Within PBEsol, ordered Ga0.5Al0.5Bi [R3m] is found to have a density of 6.692 g/cc, a mean nearest-neighbor separation of 2.745 angstrom, a unit cell dimension a of 4.488 angstrom, a c-axis lattice parameter of 21.97 angstrom and an average Bi-site bond length (4 nearest neighbors) of 2.747 angstrom.
Within PBE, LuAlO3 [R3m] is found to have a density of 7.114 g/cc, a mean nearest-neighbor separation of 1.942 angstrom, a unit cell dimension a of 3.383 angstrom, a c-axis lattice parameter of 17.66 angstrom and an average Lu-site bond length (6 nearest neighbors) of 2.236 angstrom. Experimentally, LuAlO3 (Pnma) has a density of 8.4 g/cm³ (298 K, Ce-activated).
Ba10InAl10Sb [Pmm2] was studied in r²SCAN, where its density equals 4.348 g/cc, its mean nearest-neighbor separation equals 3.176 angstrom, its unit cell dimension a equals 6.062 angstrom, its lattice constant b equals 11.25 angstrom, its c-axis lattice parameter equals 10.53 angstrom and its average Sb-site bond length (5 nearest neighbors) equals 3.566 angstrom.
Within PBEsol, Cu2NI [C2] is found to have a density of 5.763 g/cc, a mean nearest-neighbor separation of 2.028 angstrom, a unit cell dimension a of 5.057 angstrom, a lattice constant b of 5.061 angstrom, a c-axis lattice parameter of 6.520 angstrom and a β angle of the conventional unit cell of 112.2 °.
Within LDA, In2O [Pn-3m] is found to have a density of 6.704 g/cc, a mean nearest-neighbor separation of 2.146 angstrom, a unit cell dimension a of 4.955 angstrom and an average In-site bond length (2 nearest neighbors) of 2.146 angstrom. In experiments on In2O (phase not stated), the density is 6.99 g/cm³.
Within LDA, Lu2ScNb [Pmm2] is found to have a density of 9.056 g/cc, a mean nearest-neighbor separation of 3.092 angstrom, a unit cell dimension a of 3.167 angstrom, a lattice constant b of 5.005 angstrom, a c-axis lattice parameter of 5.644 angstrom and an average Lu-site bond length (12 nearest neighbors) of 3.165 angstrom.
Within PBEsol, PbGe5 [P21] is found to have a density of 6.979 g/cc, a mean nearest-neighbor separation of 2.536 angstrom, a unit cell dimension a of 6.046 angstrom, a lattice constant b of 6.074 angstrom, a c-axis lattice parameter of 7.391 angstrom and a β angle of the conventional unit cell of 90.63 °.
YSc2In3N6 [Imm2] was studied in PBEsol, where its density equals 6.760 g/cc, its mean nearest-neighbor separation equals 2.266 angstrom, its unit cell dimension a equals 4.640 angstrom, its lattice constant b equals 4.648 angstrom and its c-axis lattice parameter equals 27.67 angstrom.